Computed values

At the r²SCAN+rVV10 level, a Ga atom (in CH3Ga; bonded to C, and to 4 O of the surface) of the adsorbed product of the step O-H* + O-GaMe2* → (O)2GaMe* + CH4 (earlier: GaMe3 binds at O-H and loses Me as CH4) on hydroxylated β-Ga2O3(010), with 5.8 terminal OH and 5.8 bridging OH per nm² (coverage 0.73 per nm²) (remark: the product may have lower forms) shows a length of the Ga–C bond of 1.95 angstrom, a length of the shortest bond from gallium to surface oxygen of 1.96 angstrom, a longest Ga–O bond length to the surface of 2.02 angstrom and a height above the topmost non-hydrogen atom of the adsorbate-free surface of -0.3 angstrom.